Computed values

ScAu$_{8}$Zn$_{2}$ (C2/m) was studied in r2SCAN, where its electron occupation of the 3d subshell per scandium atom equals 1.9, its occupied Sc 3d band centre relative to E$_{F}$ equals -3.08 eV, its electron occupation of the 5d subshell per gold atom equals 9.7, its occupied Au 5d band centre relative to E$_{F}$ equals -4.89 eV, its electron occupation of the 3d subshell per zinc atom equals 10 and its occupied Zn 3d band centre relative to E$_{F}$ equals -7.83 eV.
Within r2SCAN, Sc$_{3}$Au$_{2}$In$_{3}$ (P$\bar{6}$2m) is found to have an In NQCC (absolute value) of 152 MHz and a highest nuclear quadrupole resonance frequency of indium of 25.3 MHz.
Within r²SCAN+U shifted to the HSE06 gap, Ba$_{2}$LaFeO$_{5}$ (P2$_{1}$/c) is found to have an optical absorption edge at 1 μm⁻¹ (direct transitions only) of 4.58 eV, a calculated E$_{onset}$ − E$_{g}$ of 0.18 eV, an optical absorption edge at 10 μm⁻¹ (direct transitions only) of 5.05 eV, a 589 nm absorption coefficient due to k-conserving transitions of 0.00 per μm and an ideal PCE at 0.5 μm absorber thickness (direct transitions only) of 0.0 %.
Within r2SCAN, Cr$_{3}$RhB$_{3}$ (Cmcm) is found to have a nearest-neighbour spacing d(B–B) of 1.75 Å, a first-neighbor distance r(Rh–B) of 2.13 Å and a first-neighbor distance r(Cr–B) of 2.19 Å.
KScTeSe (R3m) was studied in r²SCAN+rVV10, where its electric field gradient V$_{zz}$ at K equals -1.59 ×10²¹ V/m², its quadrupole asymmetry parameter for potassium equals 0.00, its K NQCC (absolute value) equals 2.32 MHz, its highest nuclear quadrupole resonance frequency of potassium equals 1.16 MHz, its electric field gradient V$_{zz}$ at Sc equals 0.079 ×10²¹ V/m² and its quadrupole asymmetry parameter for scandium equals 0.00.
Within r²SCAN+rVV10, FeRuSb$_{6}$ (C2/m) is found to have an average volume per atom of 24.9 Å^3/atom.
Na$_{2}$WS$_{4}$ (I$\bar{4}$2m) was studied in r²SCAN+rVV10, where its average volume per atom equals 25.5 Å^3/atom.
Within r²SCAN with spin–orbit coupling, Zr$_{2}$FeH$_{5}$ (P4/ncc) is found to have a local orbital moment on Fe for spin quantisation along the c axis of 0.048 μ_B and an orbital moment of Fe for a-axis magnetisation of 0.052 μ_B.